Compound  Space group  System  Theory  Remark  Result
α-alumina  No. 167  germanium–vacancy complex (GeAl–VO), charge 0, spin 1/2, about C1 symmetry, nucleus: Al with 5 O at 1.85 to 1.97 Å, 2.91 Å from the atom with the most spin  r2SCAN on HSE06 geometries  -  N↑ − N↓ in the atom's Voronoi cell 0.209 electrons
2H-aluminum nitride  -  gallium–hydrogen complex (Ga_Al–H_i), charge state +1, Cs symmetry  PBEsol at r2SCAN's lattice  the structure may be metastable in r2SCAN  H–N bond length at the defect 1.022 Å; H...N separation between the hydrogen of the defect and the closest acceptor it points towards 2.501 Å
amorphous SiO2 surface with OH at an areal density of 4.1 nm⁻²  -  C atom (in a molecule with no bond to the surface; bonded to H, O and C) of intact adsorbed MeCHO, at a coverage of 0.69/nm²  PBEsol ΔSCF on r2SCAN+rVV10 geometries  its lab check passed, but had no case like this; one small patch, and a learned potential made the glass; the surface is metastable, as it has a lower form; at best metastable, as a reacted form is lower; less sure, as electrons probably drifted into a level that the hole pulls down  C 1s XPS peak position on a binding-energy scale zeroed at the adsorbate-free surface's vacuum level and calibrated with one measured line 294.28 eV
Ca/W co-substituted Pca2₁ ZrO2 (Ca on 6.25% of cation sites, W on 6.25% of cation sites)  -  unstressed, disorder represented by a single Zr28Ca2W2O64 quasirandom cell  GGA-PBEsol  not checked against measurements  a lattice parameter 5.258 Å; lattice parameter b 5.057 Å; cell length c 5.082 Å
heavily O-doped GaN (P6₃mc) at a doping level of 9.2×10²⁰ cm⁻³ (2.08% of N replaced)  -  host at its undoped r2SCAN lattice constants, with an ordered array of neutral impurities  r²SCAN  not checked against measurements  mean lattice strain Δa/a on cell relaxation 0.162 %; Δc/c upon cell relaxation 0.223 %; in-plane lattice strain (⊥ c) on relaxing the cell 0.132 %; dopant lattice expansion coefficient β = (Δa/a)/N 1.77 Å^3; computed band gap change due to dopant-induced lattice strain alone -0.036 eV
HBr adsorbed on fluorinated monoclinic HfO2(001), with 7.6 bridging F per nm²  -  coverage 0.95 per nm², reacted: split into Br (on Hf) and H (on O), 1 Br-H bond opened  rev-vdW-DF2//r2SCAN+rVV10  not checked against measurements; one of several forms of this termination; the surface is metastable, as it has a lower form; other products may be lower  adsorption energy of the reacted state relative to the gas-phase molecule (negative if exothermic) -1.17 eV
SiF4(a) → SiF3(a) + F(a) on the Mo(111) facet  -  -  harmonic transition-state theory on rev-vdW-DF2  this method missed its lab check on barriers; DFT didn't follow the whole path  lg(k_fwd/s⁻¹) at 200 °C 11.5; lg(k_fwd/s⁻¹) at 300 °C 11.6; lg(k_fwd/s⁻¹) at 400 °C 11.7; log10 of the site-normalized backward rate constant in s⁻¹ at unit coverages, 300 °C -1.7; log10 of the reaction probability per incident gas molecule at 300 °C -0.8
Si(100)-(2×1) slab with one H per dimer atom, after 5.1 HCl molecules per nm² are adsorbed  -  removal of one surface atom as SiCl2(g), 1.18 nm² surface cell  RPBE//r2SCAN+rVV10  not checked against measurements; a rebuilt layer, which a real surface needn't reach; an upper bound  minimum removal energy over the sites sampled, any ligands coming from the surface 1.09 eV